Computed values

According to HSE06, Na₂K₃RbAs₂ (space group P3m1) (-3% strain applied along the [112̄0] axis) has a lowest q = 0 optical phonon frequency ν_opt (minus sign if imaginary) of 49.40 cm-1.